Calculated properties

Calculations on SrCa3Mn8O16 in Pm (ion: Ca, by: vacancy, directions: 1) with a search for hops corrected in HSE06 (with a learned potential, which alone relaxed some or all structures) yield a HSE06 migration energy for vacancy-mediated Ca diffusion along the most favorable pathway of 0.30 eV.